A neutral missing Mo atom (VMo) in tetragonal Zr2MoRh (space group P4/mmm, tetragonal) (32-site supercell, all Δμ = 0 relative to the elemental phases) was studied in GGA-PBEsol, where its E_form equals 1.76 eV.

A neutral missing N atom (VN) in cubic Y6Al2N (space group Fm-3m, cubic) (36-site supercell, all Δμ = 0 relative to the elemental phases) was studied in HSE (remark: doubtful: it includes the strain energy of another functional's geometry), where its E_form equals 4.10 eV.

Within r²SCAN+D3(BJ), a neutral missing O atom (VO) in trigonal KRuTeO6 (space group P312, trigonal) (27-site supercell, all Δμ = 0 relative to the elemental phases) (remark: not the ground state; doubtful: it includes the strain energy of another functional's geometry) is found to have an E_form of 2.40 eV.

A neutral missing Cs atom (VCs) in rhombohedral CsLaSTe (space group R3m, rhombohedral) (28-site supercell, all Δμ = 0 relative to the elemental phases) was studied in PBEsol+D3(BJ) (remark: doubtful: it includes the strain energy of another functional's geometry), where its E_form equals 3.34 eV.

Within rev-vdW-DF2, a neutral missing Cd atom (VCd) (site 1 of 5) in triclinic Pb2Cd5Te7 (space group P1, triclinic) (28-site supercell, all Δμ = 0 relative to the elemental phases) (remark: doubtful: it includes the strain energy of another functional's geometry) is found to have an E_form of 1.35 eV.

Neutral interstitial Sb (Sb_i) in hexagonal Sc4C2SbP (space group P-6m2, hexagonal) (32-site supercell, all Δμ = 0 relative to the elemental phases) was studied in GGA-PBEsol, where its E_form equals 1.13 eV.

Within r²SCAN, neutral interstitial O (O_i) in hexagonal CaPt3B (space group P-6m2, hexagonal) (30-site supercell, all Δμ = 0 relative to the elemental phases) is found to have an E_form of -0.57 eV.

A neutral S vacancy (next to 4 Cd) in Cd2ZnS2Se (space group Cm) (24-atom cell, from the pure elements) was studied in WC (remark: doubtful: it includes the strain energy of another functional's geometry), where its E_form equals 2.62 eV.